DFT results

## titanium vanadium silicide TiV2Si2 [#127]
GGA-PBEsol results
E_f: -0.67 eV per atom